BaSe3 [P-421m], As on Se's site, site 2c at 0 0.5 0.17 / r²SCAN+rVV10 with HSE06 band edges / number of unpaired electrons in the +1 charge state 0.00 / number of unpaired electrons in the 0 charge state 1 / number of unpaired electrons in the -1 charge state 0.00
Cu3AsS2.5Se1.5 [I-42m], random alloy / r2SCAN meta-GGA / average first-neighbour Cu–S interatomic distance 2.28 Å / average first-neighbour Cu–Se interatomic distance 2.40 Å / average first-neighbour As–S interatomic distance 2.29 Å / average first-neighbour As–Se interatomic distance 2.41 Å
CuLaBaS3 [Pnma], (100) surface plane, outermost layer Ba, subsurface S, LaS, Cu and S, from the bulk band edges / r2SCAN meta-GGA / E_vac − E_VBM 2.4 eV
baddeleyite-type hafnia, Lu_Hf defect / HSE06 hybrid DFT / E(+/0) - E_VBM 0.24 eV / E_CBM - E(+/0) 5.45 eV / E(0/−) - E_VBM 0.49 eV / E_CBM - E(0/−) 5.20 eV
Ge2TeS [P21/m] / r2SCAN meta-GGA / first-neighbor distance r(Ge–S) 2.37 Å / first-neighbor distance r(Ge–Te) 2.77 Å
tungsten(VI) oxide [Pbcm], V_O defect, 4d position, fractional coordinates 0.5, 0.74, 0.25 / DD-RSH-CAM (remark: further charges may be stable; The perfect crystal gains by a distortion that a defect or a carrier set off in another calculation, so it is probably unstable at 0 K, and these numbers are for the undistorted form) / 300 K emission peak width (FWHM) for capture of a VBM hole by the +1 charge state 0.46 eV
orthorhombic gallium ferrite, (100) surface plane, outermost layer 3 O, subsurface Fe2Ga2O3 / r²SCAN+U / sphere-integrated magnetisation of the outermost iron atoms 3.70 μB
YSc2Mg6 [P6/mmm], (0001) surface, ending in YSc2 over 6 Mg and, on the other side, ending in 6 Mg over YSc2 / r2SCAN meta-GGA / average surface energy 1.07 J/m2 / mean direction-averaged surface stress (tensile positive) 0.5 N/m